Crystal  Symmetry  Method  Volume [Å³/atom]
AgBe2AlTe4  I-4, #82  r2SCAN+rVV10  26.0